Simulation summary

zinc-blende GaP in F-43m, Sn on P's site, charge 0, spin 1/2, about C1 symmetry, nucleus: P with 4 Ga at 2.34 to 2.37 Å, 3.91 Å from the atom with the most spin / PBEsol on HSE06 geometries (remark: the isotropic part lacks core polarization; in a test radical the isotropic part was over 25% off the all-electron value) / isotropic ³¹P hyperfine coupling constant: 35.1 MHz / dipolar ³¹P hyperfine coupling T (A∥ = A_iso + 2T): 20.9 MHz
reactant complex of the gas-phase ligand exchange Ti(N(CH3)2)2Cl2 + BH3 → TiH(N(CH3)2)Cl2 + BH2N(CH3)2, 2S+1 = 1 / PBE0-D3(BJ)//ωB97X-D3(BJ) (remark: not checked against measurements) / relative enthalpy ΔH at 298 K (isolated reactants taken as zero): -72.2 kJ/mol
In-Zn-O in the amorphous phase (In:Zn at. ratio 1:1), In atom (bonded to 6 O; 3.34 Å from the defect) at interstitial H (charge -1; as a hydroxyl; nearest metals In at 2.5 Å, In at 2.5 Å, In at 2.7 Å, Zn at 2.8 Å and In at 2.9 Å) / LAK on r²SCAN geometries (remark: such values missed their lab check, which had only other elements; a learned potential made the glass; it may ionize in a larger cell; metals trap two of the electrons, and in HSE06 such forms are almost never as stable as charge +1) / ¹¹⁵In NMR quadrupolar coupling parameter C_Q: 147 MHz
vapor-phase oxidative addition (OA) step IrCl(CO)2 + CH3CH2I → Ir(C2H5)ClI(CO)2 / r²SCAN-D4//ωB97X-D3(BJ) (remark: the same calculation in ωB97M-V missed its lab check on activation energies; backside and radical paths weren't searched) / enthalpic barrier at 298 K from infinitely separated reactants along the singlet reaction path: -3.4 kJ/mol
H-terminated Si(100)-(2×1) (one H per dimer atom), band of the antisymmetric deformation of CH3 bonded to C (mixed with the scissor of CH2 bonded to C and N; 15 modes per cell) at the reacting site after the step Si-H* + Hf(NEt2)4 → Si-Hf(NEt2)3* + HNEt2, 1.2 nm² per periodic cell / DFT-PBEsol (remark: not checked against measurements; the product may have lower forms; rough, from few k-points) / per-cell infrared absorption intensity summed over x and y in the surface plane: 130 km/mol
CuCl (110), ligand transfer Cl* + BBr3 → Br* + BClBr2, which hands Br to a top Cu atom (originally bonded to 3 Cl), 1.60 nm² slab cell / r²SCAN+rVV10 (remark: not checked against measurements; the ligand ends on another atom; the whole slab distorted, so it may not be the real surface) / ΔEr from isolated reactants to desorbed products: -0.09 eV
α-cristobalite SiO2(101) slab bearing 4.9 single silanols (≡Si-OH) per square nanometer of surface, band of the O-H stretch of hydrogen-bonded OH bonded to Si (the lower in wavenumber of 2 such; one mode per cell) at the reacting site after the step O-H* + SiMe3(OEt) → O-SiMe2(OEt)* + CH4, 1.6 nm² per periodic cell / DFT-PBEsol (remark: the product may have lower forms) / average length of the stretching bonds: 0.997 Å
HCOOH* dissociation to HCO* + OH* on Ru(0001) with 1.9 chd/nm² preadsorbed, 1.59 nm² cell, chd: 1,3-cyclohexadiene / rev-vdW-DF2 (remark: this method missed its lab check on clean surfaces' barriers; an adsorbed state may be short-lived) / reverse activation barrier from the separately adsorbed products: 0.83 eV
extra La atom in amorphous SiOₓ with x = 1.75, charge +2 e, most stable site in each amorphous cell, cell-averaged / DFT-r2SCAN (remark: the glass is a bond-switching model) / total spin moment M_tot: 1 μ_B
clean Rh(111), band of the antisymmetric deformation of CH3 bonded to C (the higher in wavenumber of 2 such; 3 modes per cell) at the reacting site after the step ZnEt2 → ZnEt* + Et*, 1.0 nm² per periodic cell / rev-vdW-DF2 (remark: not checked against measurements; the product may have lower forms) / out-of-plane IR intensity per cell: 0.4 km/mol
Ga-Zn-O in the amorphous phase (Ga:Zn at. ratio 1:2), O atom (bonded to 1 Ga and 2 Zn; 3.88 Å from the defect) at an O vacancy holding one H (charge +1; as H on metal; the missing O was bonded to 1 Ga and 3 Zn; nearest metals Ga at 1.8 Å, Zn at 2.3 Å, Zn at 2.4 Å, Zn at 2.5 Å and Zn at 3.6 Å) / DFT-r2SCAN (remark: not checked against measurements; a learned potential made the glass; without the cell's charged background, about 0.2 eV higher per unit of positive charge; with the core hole its sign may differ) / initial-state O 1s core-level binding energy shift relative to the O average in the defect-free film: -0.16 eV / O 1s binding energy shift without final-state effects, relative to the same atom in the absence of the defect: -0.12 eV
Ti2CN in I41/amd, no. 141, vacancy-mediated gold diffusion, ordered alloy, substitutional on the Ti site, paired with a Ti vacancy / RPBE on r²SCAN geometries (remark: not checked against measurements; the host rearranges differently round the pair and the lone vacancy) / vacancy–solute binding energy, positive for attraction: 0.79 eV
hydroxylated m-HfO2(-111) (2.3 terminal + 2.3 bridging OH nm⁻²) after 4.6 nm⁻² OH → F exchanges, one impact of a neutral 25 eV Ar atom, incident along the surface normal, on a trajectory passing 1.81 Å from the O atom 0.2 Å below the top and 0.91 Å from the O atom 1.0 Å below the top, substrate at 0 K, depth measured down from the topmost host atom, negative above it / r²SCAN molecular dynamics (remark: one trajectory, not a mean) / kinetic energy of the projectile at t = 45.9 fs: 4.60 eV / kinetic energy of the projectile at t = 87.1 fs: 2.72 eV / kinetic energy of the projectile at t = 120 fs: 3.58 eV / kinetic energy of the projectile at t = 135 fs: 3.62 eV / kinetic energy of the projectile at t = 165 fs: 3.61 eV
ordered Hf0.5Zr0.5O2 in Pc, no. 7, C_O-La_Zr pair, polar orthorhombic phase, Hf and Zr in alternate (001) planes, charge +1, on the O site with 2 Hf at 2.13 to 2.25 Å and 2 Zr at 2.13 to 2.26 Å, atom: Hf with 6 O at 2.04 to 2.18 Å and 1 C at 2.38 Å, 2.4 Å from the defect / r²SCAN ΔSCF (remark: such values missed their lab check, which had only other elements; the frozen core may make Hf's shifts 10 to 20% too large) / Hf 4f core-electron binding energy shift (ΔCEBE) relative to the pristine lattice: -0.35 eV / initial-state Hf 4f binding-energy shift with respect to the pristine crystal: -0.16 eV / final-state relaxation contribution to the Hf 4f BE shift from the perfect-lattice value: -0.19 eV
(001)-oriented polar orthorhombic Hf0.5Zr0.5O2 (space group Pca2_1) between short-circuited tantalum-terminated TaN(111) electrodes, 8 cation planes thick, ordered alloy, rock-salt TaN strained to fit the film, abrupt single-domain model, polarization counted from cubic fluorite, with 1/2 O added and 1/2 H added for each outermost cation at its top interface, polarized away from the top interface, planes counted from the interface that the polarization points away from / r²SCAN+rVV10 (remark: not checked against measurements; an electrode reconstructed) / LDOS at EF (cation plane 7): 0.0066 per eV per cation / LDOS at EF (cation plane 8): 0.16 per eV per cation
clean NiAl(110), ordered monolayer of the thiol C7H8S (R-SH → RS* + ½ H2, R = benzyl), 4.33 molecules/nm², 2 per cell / BEEF-vdW on rev-vdW-DF2 geometries (remark: this kind of calculation missed its lab check; such changes were mostly too negative) / work function difference (coated minus uncoated): -1.28 eV